One impact of a neutral 25 eV H atom on fluorinated monoclinic HfO2(-111), with 18.3 F per nm² (incident along the normal, on a line that passes 1.14 Å from F 1.0 Å above the top and 1.30 Å from Hf 0.5 Å below the top, slab at 0 K) was studied in r²SCAN molecular dynamics (remark: one trajectory, not a mean), where its shortest distance reached between the projectile and any fluorine atom equals 1.03 Å, its shortest distance reached between the projectile and any hafnium atom equals 0.88 Å, its shortest distance reached between the projectile and any oxygen atom equals 0.58 Å, its energy of the most energetic O recoil in the target equals 1.96 eV, its energy of the most energetic Hf recoil in the target equals 0.45 eV and its energy of the most energetic F recoil in the target equals 0.08 eV.